Calculated properties

monoclinic CaSb$_{3}$ (space group No. 12), neutral Sb self-interstitial, supercell of 32 atoms by r2SCAN => largest shift of a host atom 0.698 Å
trigonal EuCd$_{2}$Sb$_{2}$(0001) (space group No. 164), film thickness 7.4 Å by HSE06 => magnetic moment 1.4 μB/atom
tetragonal MgNiSi(100) (space group No. 129), film thickness 3.8 Å by r²SCAN+rVV10 => density of states within about 0.2 eV of the Fermi level 0.589 states/eV per atom
HfNbPd, film, in (100) orientation,, approximately 8 Å thick, indexed in the unit cell of the ordered structure by HSE06 => work function 3.6 eV
rhombohedral ordered PbS$_{0.5}$Te$_{0.5}$(11$\bar{2}$0) (space group No. 160), film thickness 12.8 Å by LDA => electron affinity 3.8 eV
trigonal Ta$_{2}$Mo$_{2}$S$_{7}$Te (space group No. 156), neutral Mo vacancy (site 2 of 2), supercell of 36 atoms by r²SCAN+D3(BJ) => density of states within about 0.4 eV of the Fermi level 0.420 states/eV per atom
zinc-blende BeSe (space group No. 216), I substituting for Se, doped with 6.25% iodine by r2SCAN => lattice constant a 5.198 Å, mean distance from the doped site to its 4 nearest neighbours 2.578 Å, change in volume per atom 2.080 %
orthorhombic LaPdGe$_{2}$(001) (space group No. 63), film thickness 4.4 Å by HISS => density of states within about 0.2 eV of the Fermi level 0.563 states/eV per atom
monoclinic KMo$_{2}$O$_{2}$Cl$_{7}$ (space group No. 15), Se substituting for Cl (site 4 of 4), 1 in every 14 substituted by TM => net spin moment of the cell 2.998 μB, largest spin moment on one atom 0.808 μB
Pt$_{3}$NiO$_{8}$, neutral Ni antisite on the Pt site in a sheet, supercell of 36 atoms by HISS => electron affinity 6.7 eV
cubic Ra$_{2}$ScWO$_{6}$ (space group No. 225), Ta substituting for W, 1 in every 4 substituted by r2SCAN => density of states within about 0.4 eV of the Fermi level 0.272 states/eV per atom
cubic HfNiGe (space group No. 216), neutral Ge vacancy, 24 atoms per supercell, pure elements as reference by SCAN+rVV10 (remark: doubtful: it includes the strain energy of another functional's geometry) => formation energy 5.0 eV
tetragonal YPdBi$_{2}$ (space group No. 129) by vdW-DF3-opt2 (remark: doubtful: it includes the strain energy of another functional's geometry) => formation energy -0.7 eV/atom
trigonal Hf$_{4}$Ti$_{2}$CN$_{5}$ (space group No. 156), neutral Hf vacancy (site 4 of 4), supercell of 48 atoms by r2SCAN => mean outward shift of the defect site's first shell of neighbours 0.088 Å, largest shift of a host atom 0.148 Å
tetragonal Sc$_{3}$CoIn$_{2}$ (space group No. 123) by PBEsol => magnetic moment 0.0 μB/atom
PtAgHg3Cu3 (space group Pmmm) by r2SCAN => density of states within about 0.4 eV of the Fermi level 0.300 states/eV per atom